formula	space group	case	method	remark	result
near-interfacial V_O defect containing 2 added H atoms, a-Al$_{2}$O$_{3}$ on a-InGa$_{3}$Zn$_{2}$O$_{8}$	-	in the amorphous InGa$_{3}$Zn$_{2}$O$_{8}$, 1.1 Å away from interface 1	TASK	one site in one model; the glass itself may hold the carrier; includes a wider rearrangement of the stack; the same calculation in HSE06 missed its lab check	thermodynamic charge-state transition energy (+2/0) measured from the valence band top of amorphous InGa$_{3}$Zn$_{2}$O$_{8}$ 2.47 eV
La- and Ta-codoped o-HfO$_{2}$ (Pca2₁), La at 6.25% and Ta at 6.25% of the cation sublattice	-	(001) film, in-plane biaxial strain 0%, a single quasi-random Hf$_{28}$La$_{2}$Ta$_{2}$O$_{64}$ configuration	r²SCAN	not checked against measurements	calculated band-gap energy (counting any defect levels) 4.18 eV
clean copper (111) surface	-	reaction [C2H3O2]* + HfCl4 → Cl* + [C2H3O2]HfCl3* at a full inhibitor layer of acetic acid (bound by AcOH → C2H3O2* + ½ H2; 6.7 per nm²), 1.48 nm² surface unit cell	rev-vdW-DF2//r2SCAN+rVV10	not checked against measurements	transition-state energy relative to the separated reactants -0.19 eV; reaction barrier from the adsorbed state 0.57 eV; reaction energy to the adsorbed products, relative to the separated reactants -0.98 eV
c-silicon	-	S-Sn pair ($\mathrm{S_{Si}}$–$\mathrm{Sn_{Si}}$), overall spin moment 1 μB when the defect charge is +1, 0 μB when it is 0	HISS	-	generalized coordinate change ΔQ, charge states +1/0 0.35 amu^½ Å; largest atomic displacement between the +1 and 0 charge states 0.02 angstrom
amorphous SiO$_{2}$ with 4.1 OH/nm²	-	band of the antisymmetric Hf-Cl stretch of Cl bonded to Hf (mixed with the torsion of OH bonded to Si; one mode per cell) at the reacting site after the step O-H* + HfCl4 → O-HfCl3* + HCl, 1.5 nm² supercell	r2SCAN+rVV10	such values missed their lab check in r2SCAN+rVV10; one small patch, and a learned potential made the glass; the product may have lower forms; less sure, as it couples to atoms that were held	harmonic normal-mode frequency 329 1/cm
surface-bound TaI$_{3}$ on aluminum-terminated Al$_{3}$Ta(110)	-	-	r2SCAN+rVV10//rev-vdW-DF2	the same calculation in rev-vdW-DF2 missed its lab check	adsorbate binding energy (negative = attractive) -4.48 eV; formation energy E$_{f}$ with respect to solid tantalum and gaseous HI and H$_{2}$ -4.41 eV
bond cleavage in MoO(NH$_{3}$)Cl* yielding MoO(NH$_{2}$)Cl* and H* on the Mo/N-terminated (001) facet of β-phase Mo$_{2}$N	-	-	optB88-vdW//rev-vdW-DF2	the same calculation in rev-vdW-DF2 missed its lab check	activation energy from the adsorbed reactant 1.15 eV
amorphous HfO2 with 6.7 OH per nm²	-	reaction C4H4N* + H2O → pyrrole + OH* at a full inhibitor layer of pyrrole (bound by pyrrole + OH* → C4H4N* + H2O; 3.3 per nm²), 1.19 nm² cell, gas at 10 Pa	transition-state theory on r2SCAN+rVV10	this method missed its lab check on layers' densities and losses; one patch of a glass that a learned potential made	E$_{A}$ (Arrhenius) for volatile product desorption at 250 °C 0.83 eV; log10 of the frequency factor for desorption of the gaseous product in s⁻¹ at 250 °C 16.6; common logarithm of k$_{des}$ in s⁻¹ for the volatile product at 250 °C 8.7
dissociative electron attachment to gas-phase RuH$_{2}$Cl$_{2}$ yielding H⁻ and RuHCl$_{2}$	-	-	CCSD(T)//ωB97X-D3(BJ)	not checked against measurements	thermochemical threshold at 0 K 1.73 eV
bixbyite indium sesquioxide	-	interstitial Cu, +1 charge state, excluding phonon scattering by free carriers	HSE06 (partly with r2SCAN force constants) + T-matrix and Boltzmann transport	the same calculation in r2SCAN missed its lab check on dopants that give free carriers; the defect's scattering is probably a little low; rough, as it's largely extrapolated to long waves	phonon thermal conductivity at room temperature and a defect density of 1 × 10²¹ cm⁻³ 3.74 W/mK
C on B's site beside P on N's site in free-standing monolayer h-BN	-	-	HSE	-	stable charge state at midgap Fermi level 0.00 e; maximum stable charge state 1 e; minimum stable defect charge q$_{min}$ -1 e
rutile-type TiO$_{2}$ with 5 Sn substituted for Ti per 8 formula units	-	Imm2, one SQS realization at zero stress, a ≤ b in the ideal rutile setting	r2SCAN+rVV10	not checked against measurements	unit cell parameter a 4.694 angstrom; unit-cell edge length b 4.694 angstrom; lattice constant c 3.110 angstrom; V$_{f}$.u. 34.27 Å3; maximum lattice angle deviation from 90° 0.2 °
perovskite-type CaHfO$_{3}$	-	film orientation (001), biaxial strain 0%, space group Pnma (No. 62), pseudocubic frame with a ≤ b	GGA-PBEsol	the same calculation in r2SCAN+rVV10 missed its lab check; functionals give different space groups; r2SCAN+rVV10 missed a lab check of how strain shifts anatase's soft mode	soft-mode frequency ω$_{s}$ in the a direction 181 1/cm; b-axis soft-mode frequency 85 1/cm; soft-mode frequency along the c axis 181 1/cm; fraction of the a-axis ionic permittivity due to the soft mode 0.26; fraction of the b-axis ionic permittivity due to the soft mode 0.29; soft-mode dielectric strength normalised to the sum over all polar phonons (E ∥ c) 0.26
the reaction BOC(CH3)(CHC(CH3)(O))* → acac* + B* on Ir(111)	-	acac: acetylacetonate	harmonic transition-state theory on rev-vdW-DF2	this method missed its lab check on barriers	lg(k$_{fwd}$/s⁻¹) at 200 °C -4.3; lg(k$_{fwd}$/s⁻¹) at 300 °C -1.1; lg(k$_{fwd}$/s⁻¹) at 400 °C 1.2; log10 of the site-normalized backward rate constant in s⁻¹ at unit coverages, 300 °C 7.3
InGaZnO$_{4}$ in the amorphous state	-	O atom (bonded to 2 In and 1 Zn; 3.20 Å from the defect) at an O vacancy (charge +2; the missing O was bonded to 2 In, 1 Ga and 1 Zn; nearest metals Zn at 2.5 Å, In at 2.5 Å, Ga at 2.7 Å, In at 2.8 Å and Zn at 3.1 Å)	r²SCAN	such values missed their lab check; a learned potential made the glass	C_Q (e²qQ/h) of ¹⁷O 5.47 MHz; quadrupole asymmetry parameter η 0.54
solid-phase Ru(C$_{5}$H$_{5}$)(CO)$_{2}$I	-	molecular crystal, SG P21/c, 4 f.u./primitive cell, disordered structure treated as ordered	rev-vdW-DF2	this method missed its lab check on differences between like compounds; melting and decomposition are ignored; this method overstates metal-organics' vapor pressures, on average over tenfold; this functional's sublimation energies depend on the pseudopotentials	log10 of the vapor pressure in Pa at 25 °C -1.3; log10 of the vapor pressure in Pa at 50 °C 0.0; log10 of the vapor pressure in Pa at 100 °C 2.1; log10 of the vapor pressure in Pa at 150 °C 3.6; sublimation temperature at 1 Torr vapor pressure 375 K
oxygen atom at a regular site near the amorphous SiO$_{2}$/amorphous InGaZnO$_{4}$ interface	-	0.8 Å into the amorphous InGaZnO4 from interface 1, total charge +1, reaction: O-H → H on another O, sought towards the channel's middle	r²SCAN	one path at one site in one model; may include a change elsewhere in the stack; not checked against measurements	E$_{a}$ (forward) 1.22 eV; reverse energy barrier 0.72 eV; ΔE$_{rxn}$ 0.50 eV
the gas-phase reaction [Sn(NMe2)2]2 → 2 Sn(NMe2)2	-	-	r2SCAN-D4//PBE0-D3(BJ)	not checked against measurements	enthalpy of dissociation at 298 K 121.4 kJ/mol
dissociative electron attachment to gas-phase CF$_{2}$ClBr yielding CFClBr⁻ + F	-	-	PBE0-D3(BJ)//ωB97X-D3(BJ)	not checked against measurements	thermochemical threshold at 0 K 2.69 eV
CuAl	C2/m, monoclinic	Ti substitutional on Al, Al 4i site having Cu as its 1NN at 2.50 Å, cell setting with β = 125°	r²SCAN	-	relaxation volume in a 240-site supercell 3.1 Å3; shortest defect–Cu distance 2.53 angstrom; displacement of the Ti defect atom from its site center 0.10 angstrom; net atomic charge of the Ti defect atom from Bader analysis 1.34 e
Ge4Se3S	P-1	C on Ge's site, an ordered alloy, on the 2i site with 3 Se neighbours at a mean 2.55 Å	HSE	a charge may not be stable	double donor level (2+/+) above E$_{v}$ 0.16 eV; double donor level (2+/+) below E$_{c}$ 1.32 eV
amorphous Si$_{40}$O$_{70}$ (SiOₓ, x = 1.75)	-	reaction Si-O + H2O → Si-OH + H-O of one molecule with one Si-O bond, at one 1.64 Å bond picked for a low transition state and for a low product, with the attacked Si bonded to 3 O and 1 Si, and the leaving O to 2 Si at an angle of 139° to the bond, at the transition state	r2SCAN+rVV10	the glass is a bond-switching model	imaginary frequency ν‡ with the rest of the glass network frozen 454 1/cm; Si···O separation of the attacked centre and the leaving atom 2.03 angstrom; Si–O distance (attacked atom to the molecule's O) 1.76 angstrom; interatomic distance between the reacting molecule's O and the migrating H 1.08 angstrom; distance between the leaving O and the transferred H 1.37 angstrom
a stack of α-In2Se3 (fourfold side up), α-In2Se3 (fourfold side down) and α-In2Se3 (fourfold side down) (bottom to top) in AcBbA CbBaC AbBcA stacking	-	sites lettered from the bottom, anions in capitals	r2SCAN+rVV10	not checked against measurements	lattice constant (fixed at the monolayer value) 4.028 angstrom; magnitude of the electrostatic potential step across a lone α-In2Se3 layer on this lattice 1.364 V
gas-phase dissociative ionization e⁻ + (CF3)2C=CH2 → CF3CCH2 + CF3⁺ + 2 e⁻	-	parent molecule: hexafluoroisobutene	B2GP-PLYP-D3(BJ)//ωB97X-D3(BJ)	this method's mean absolute error is over its lab check's limit	thermochemical threshold at 0 K 13.53 eV
otherwise H-covered Si(001)-2×1	-	reaction Si2H6(g) → SiH3* + SiH3* (dissociative adsorption; SiH3 goes to the P atom and SiH3 to the Si atom) at the two atoms of one dimer (bare Si and bare P), 2.36 nm² cell	RPBE//r2SCAN+rVV10	r2SCAN+rVV10 missed its lab check on barriers	energy barrier measured from the adsorbed state 0.38 eV; transition-state energy relative to the separated reactants 0.74 eV; barrier for the reverse reaction 0.82 eV; overall barrier height, largest energy difference between any state and a later, higher one 0.74 eV
beta-silicon nitride	-	C-vacancy pair ($\mathrm{C_{Si}}$–$\mathrm{v_{N}}$), charge 0, spin 1/2, on the N site with 3 Si at a mean 1.73 Å, about Cs symmetry, nucleus: N with 1 C at 1.45 Å and 2 Si at 1.76 Å, 1.45 Å from the atom with the most spin	HSE	-	¹⁴N isotropic hyperfine coupling constant 20.4 MHz; b(¹⁴N) in A∥ = a + 2b 4.35 MHz; N↑ − N↓ in the atom's Voronoi cell 0.088 electrons; atomic s spin population ρ$_{s}$ (PAW sphere) 0.007 electrons; l = 1 component of the spin population in the atom's PAW sphere 0.040 electrons
Ce-doped polar orthorhombic (Pca2_1) HfO$_{2}$ with Ce on 6.25% of cation sites, the dopants filling adjacent cation planes normal to the polar phase's c axis in turn	-	Pbcm-mediated uniform switching, O displaced through the metal planes, Hf$_{30}$Ce$_{2}$O$_{64}$ supercell, no external stress	r2SCAN+rVV10	this method missed its lab check; real films switch at far lower fields	intrinsic E$_{c}$ from the steepest slope of the path (forward) 16.5 MV/cm; backward-switching intrinsic E$_{c}$, from the steepest gradient of the energy–polarization path 16.5 MV/cm
gas-phase fragmentation of the GeH$_{3}$(SH)⁻ anion to GeH$_{3}$⁻ and neutral SH	-	-	ωB97M-V//ωB97X-D3(BJ)	not checked against measurements; the ion is at best metastable	ΔE$_{diss}$(0 K) 1.51 eV
a-InGaZnO (In:Ga:Zn = 1:3:2)	-	O atom (bonded to 1 In and 2 Ga at 1.82 to 2.16 Å), melt-quench model no. 1, without defects	HSE06 on r2SCAN geometries	such values missed their lab check; a learned potential made the glass	C_Q (e²qQ/h) of ¹⁷O 4.17 MHz
a-InGaZnO (In:Ga:Zn = 2:2:1)	-	Ga atom (bonded to 4 O; to 5 O without the defect; 2.52 Å from the defect) at interstitial H (charge +1; as a hydroxyl; nearest metals Ga at 2.5 Å, In at 2.7 Å, Ga at 2.8 Å, Zn at 2.8 Å and In at 2.9 Å)	r²SCAN	not checked against measurements; a learned potential made the glass; without the cell's charged background, about 0.2 eV higher per unit of positive charge; with the core hole its sign may differ	Ga 1s XPS binding energy shift (initial-state approximation) referenced to the mean of all Ga sites in the defect-free film 0.56 eV; Ga 1s binding energy shift in the initial-state approximation, relative to the same atom without the defect 0.35 eV
SiH$_{2}$Cl$_{2}$(ads) → SiHCl$_{2}$(ads) + H(ads) on Si-terminated PtSi(011) (axes b < a < c)	-	-	rev-vdW-DF2	-	d$_{TS}$(Si-H), breaking bond 1.62 angstrom; magnitude of the TS imaginary frequency with the slab atoms held fixed 189 1/cm; net Bader charge of the adsorbate at the transition state -0.22 e; zero-point vibrational energy correction to the forward reaction barrier -0.07 eV
the gas-phase dissociation SnFCl⁺ → SnF + Cl⁺	-	-	ωB97M-V//ωB97X-D3(BJ)	not checked against measurements	ΔE$_{diss}$(0 K) 6.60 eV